Computed values

r²SCAN ΔSCF on r²SCAN+rVV10 geometries gives a Cl atom (bonded to Al of the surface) of reacted SiMe3Cl (split into C3H9Si (on O) and Cl (on Al)) on bare, unpassivated amorphous Al2O3 (coverage 0.90 per nm²) (remark: its lab check passed, but had no case like this; one small patch, and a learned potential made the glass; other products may be lower) a Cl 2p3/2 binding energy (referenced to the vacuum level of the adsorbate-free surface, calibrated to one measured line) of 204.41 eV.

RPBE//rev-vdW-DF2 gives the reaction Ru(dmpd)2* + H* → Ru(dmpd)* + Hdmpd* on Ru(0001) (Hdmpd: 2,4-dimethyl-1,3-pentadiene, dmpd: 2,4-dimethylpentadienyl) (remark: the path may rise further; the barrier may be far too high, as the path may not begin at the reactant's lowest pose; only an estimate, as no saddle converged) a transition-state energy relative to the separately adsorbed reactants of 0.66 eV.

DFT-r2SCAN gives an O atom (bonded to 2 Ga and 2 Zn at 1.90 to 2.07 Å) in amorphous Ga-Zn oxide (Ga:Zn = 5:1) (defect-free, quenched sample 6) (remark: such values missed their lab check; a learned potential made the glass) a nuclear quadrupole coupling constant C_Q of ¹⁷O of 1.44 MHz and a quadrupolar asymmetry of 0.71.

DFT-PBEsol predicts that an anatase TiO2 supercell of 16 formula units with 1 Be and 1 W substituting for Ti (lowest arrangement found, stress-free, space group P1, the ideal anatase cell's axes a ≤ b, single domain at 0 K and fixed strain) (remark: the same calculation in r2SCAN+rVV10 missed its lab check; the cell is polar, so this may be a frozen ferroelectric's response) has a dielectric constant along b between fields of ±1 MV/cm of 61.1, a field-induced polarization at 1 MV/cm along the b axis, for the stiffer field polarity of 5.26 μC cm⁻², an energy-storage density W at E = 1 MV/cm (E ∥ b, stiffer polarity) of 2.58 J/cm³, a P_ind along b at 1 MV/cm (softer field polarity) of 5.38 μC cm⁻² and a stored energy density ∫E dP from 0 to 1 MV/cm along b, on the softer side of the P–E curve of 2.66 J/cm³.